Compound; Case; Method; Remark; Result
hydroxylated (101) face of α-cristobalite (SiO2) bearing 4.9 Q³ silanols per nm²; "etch step (*O)2ZrF2 + HCl(g) → (*O)ZrClF2···*OH (HCl adding across the Zr-O back bond; once the site has reacted with 1 HF; Zr in place of the reacting Si atom; the site also has a dative bond to *OH), lateral cell size: 1.63 nm²"; r2SCAN+rVV10; not checked against measurements; "E_ads = E(surface + reactant) − E(surface) − E(reactant) -0.46 eV; energy of the product state with respect to the non-interacting reactants -0.61 eV; reaction energy ΔE at the best site identified (product minus isolated reactants) -0.74 eV"
Si(100)-(2×1), with one H on each dimer atom, after replacing 5.1 H per nm² by Br; removal of one surface atom as SiBr4(g), 1.18 nm² cell; HSE06//r2SCAN+rVV10; "not checked against measurements; an upper bound"; E_removal (easiest site found, any ligands from the surface) 5.80 eV